When tetragonal MgMnCo₂ [P4/mmm, no. 123] (biaxially strained by -2.25% in the (001) plane, cell otherwise fixed) is calculated with LDA, the magnetic moment per atom is 0.8 μ_B/atom. When tetragonal MnCoAl [P4/nmm, no. 129] is calculated with optB88-vdW+SOC, the magnetic moment per atom is 0.5 μ_B/atom. When Fe3Ge [Pm-3m] (+1.6% biaxial strain in the (001) plane) is calculated with BLYP, the magnetic moment per atom is 1.6 μ_B/atom. In experiments on unstrained Fe3Ge (cubic L1_2 (ε1), Pm-3m), the saturation moment per atom is 1.65 μB (0 K). When orthorhombic TiCrSn₂O₈ [Immm, no. 71] is calculated with GGA-PBEsol, the magnetic moment per atom is 0.2 μ_B/atom. When B2 MnPd [Pm-3m, no. 221] (biaxially strained by +2% in the (110) plane, cell otherwise fixed) is calculated with HISS (remark: not the ground state), the magnetic moment per atom is 2.5 μ_B/atom. We ran optB86b-vdW+U on rhombohedral GdScO₂ [R-3m, no. 166] (external pressure of 4 GPa) and found that its magnetic moment per atom is 1.8 μ_B/atom. When hexagonal SrCo₃Ga₂ [P6/mmm, no. 191] is calculated with r²SCAN (remark: doubtful), the magnetic moment per atom is 0.6 μ_B/atom. We ran r²SCAN on tetragonal Rb₂VF₄ [I4/mmm, no. 139] (biaxial ε_∥ = -1%, (001) plane) and found that its magnetic moment per atom is 0.0 μ_B/atom. We ran PBEsol+SOC on rhombohedral UCdNAs [R-3m, no. 166] (remark: doubtful) and found that its magnetic moment per atom is 0.2 μ_B/atom. When monoclinic FeCo₃Pt₂ [P2/m, no. 10] is calculated with r²SCAN, the magnetic moment per atom is 1.6 μ_B/atom. When trigonal BaRhAsO₆ [P312, no. 149] is calculated with optPBE-vdW, the magnetic moment per atom is 0.2 μ_B/atom. When rhombohedral Ca₂Co₃Au [R-3m, no. 166] is calculated with LDA, the magnetic moment per atom is 0.5 μ_B/atom.